Calculated properties

With r²SCAN+rVV10, we obtain for SnTe$_{2}$ [I4/mmm] an occupied Te 5p band centre relative to E$_{F}$ of -2.54 eV.
Calculations on LuFe$_{2}$Si$_{2}$ [I4/mmm] with r2SCAN yield an unscreened Drude plasma energy of 4.15 eV, a smallest principal value of unscreened ħω_p of 3.62 eV, a lowest plasmon frequency of 17.49 eV, a total solar absorptance of an opaque surface of 47 %, a daylight transmittance of a 10 nm film of 31 % and a spectral width of the hyperbolic regime of 0.00 eV.
Calculations on MgZnS$_{2}$ [Cm] with r2SCAN yield a bulk modulus B$_{0}$ of 68 GPa.
With r²SCAN+rVV10, we obtain for PBr7 [Pnma] an energy above the hull (EAH) of 0.0 meV per atom, a cohesive energy E$_{c}$ of 2.01 eV/atom and a crystallographic density D$_{x}$ of 3.82 g/cm3.
With r2SCAN, we obtain for Ba$_{3}$Au$_{3}$Ga [C2/m] an average QTAIM charge of Ba of 1.23 e, an average QTAIM charge of Au of -1.22 e and an average QTAIM charge of Ga of -0.04 e.
With r²SCAN+U, we obtain for Ti$_{3}$NbO$_{8}$ [Cmc2$_{1}$] a cell volume per atom of 11.9 Å3/atom.
With r²SCAN+rVV10 shifted to the HSE06 gap, we obtain for NaScCl$_{4}$ [Pbcn] a refractive index at 589 nm for light polarized along a of 1.78, a n$_{b}$(589 nm) of 1.79 and a refractive index n$_{c}$ at 589 nm of 1.78.
Calculations on Pd$_{8}$In$_{2}$Te [P4/mmm] with r2SCAN yield an ε$_{2}$ at 3 eV excluding the intraband (Drude) term of 9.0 and an ε$_{2}$ at 5 eV excluding the intraband (Drude) term of 5.1.